Computed values

compound  symmetry  system  theory  result
SrCa2Bi2  #164  -  PET-OMat-S+D3(BJ) (machine-learned potential)  bulk modulus 29 GPa
BaSr2CaO4  #65  -  HSE06  volume 17.2 Å³ per atom
B3P2Sb  #156  +1.5% equibiaxial strain in (0001), other strain components zero  WC  calculated smallest direct gap 1.451 eV
LaIrSiC  #129  -  OFR2  volume 17.1 Å³ per atom